Simulation summary

With revPBE, we obtain for rock-salt VN (at the lattice parameters of TiN) a net magnetic moment μ of 0.00 μ_B/atom.
With DFT-PBE, we obtain for ScInAlN3 in No. 156 ([1-100], [0001] shear strain component = +3.6%) an average nearest-neighbor distance ⟨dNN⟩ of 2.158 Å, a shortest In nearest-neighbour distance of 2.243 Å and a longest In–X distance (X = first-shell neighbor) of 2.364 Å.
Calculations on Fe3TlTe3 in P63/m (+2.4% uniaxial strain along [0001], other dimensions held) with DFT-PBE yield a net magnetic moment μ of 0.89 μ_B/atom.
With SevenNet-0 (machine-learned potential), we obtain for TiWCu2 in P4mm (remark: doubtful: it relaxed to a cell whose proportions differ from the given one's by over 8%; without LO-TO splitting) an ω_max(Γ) of 258 cm^-1.
With LAK, we obtain for BiRuSc2O6 in No. 146 an electronic density of states near the Fermi level (within about 0.2 eV) of 0.433 states/eV per atom, an electron spin polarization in an energy window around EF of -100 % and a largest local magnetic moment (spin contribution) of 0.817 μB.
Calculations on Sr2NbZrS2O4 in No. 87 with AM05 yield a formation energy per atom of -2.57 eV per atom.
Calculations on HfZrSnSe6 in P3m1 with HSE06@PBE yield a theoretical smallest direct gap of 1.699 eV.
Calculations on AlIn3Sb2Bi2 in Fmm2 (-1% uniaxial strain along [010]) with DFT-PBE yield a longest Al–X distance (X = first-shell neighbor) of 2.952 Å and an avg. transverse strain εT of 0.460 %.